Simulation summary

At the v2-sregTM level, Au_Ni in bunsenite (nickel oxide) (6.25% Au-doped) (remark: not the ground state; doubtful: the moment doesn't fit the electron count, so bands are partly filled on this k-mesh) shows a cell spin magnetic moment of 28.64 μ_B and a largest atomic spin magnetic moment of 1.658 μ_B.

According to GGA-PBEsol, neutral P_In (site 2 of 3) in InAlPSb [#25] (24 atoms per supercell) (remark: doubtful) has a cell spin magnetic moment of 0.140 μ_B and a largest atomic spin magnetic moment of 0.017 μ_B.

At the r²SCAN level, a neutral I vacancy in Ac3O4I [P4/mmm] (32-atom cell) (remark: doubtful) shows a cell spin magnetic moment of 0.111 μ_B and a largest atomic spin magnetic moment of 0.003 μ_B.

At the r2SCAN+SOC level, neutral Mg_Hf in Mg₂HfO₄ [#141] (28 atoms per supercell) shows a cell spin magnetic moment of 1.999 μ_B, a largest atomic spin magnetic moment of 0.373 μ_B and a maximum on-site orbital magnetic moment (absolute value) of 0.005 μ_B.